Computed values

| Compound | Symmetry | System | Theory | γ_surf [J/m²] |
|---|---|---|---|---|
| Zr2CN (11-20) | R-3m | thickness t = 6.6 Å | PBE | 2.94 |